{"formula": "an O vacancy near the interface of SiO2 on 4H-SiC(11-20)", "case": "4.9 Å into the amorphous SiO2 from interface 1, at a site bonded to 2 Si", "xc": "HSE06", "remark": "one site in one model", "total spin magnetization in charge state +1 [μ_B]": 1, "smallest Si-Si interatomic distance across the vacant site (charge state +1) [Å]": 4.51, "max. Hirshfeld spin per atom (Si, q = +1) [μ_B]": 0.67}
{"formula": "GaCl3 adsorbed on hydroxylated β-Ga2O3(010), with 5.8 terminal OH and 5.8 bridging OH per nm²", "case": "coverage 0.73 per nm², intact", "xc": "r2SCAN+rVV10", "shortest Ga-O bond length between adsorbate and surface [Å]": 1.90, "shortest O-H···Cl hydrogen bond length, from surface H to acceptor Cl [Å]": 2.49, "largest change in Ga-Cl bond length on adsorption [Å]": 0.105}